{"compound": "Al2TaNbO8", "space_group": "Immm", "method": "DFT-PBE", "volume [Å³/atom]": 10.6}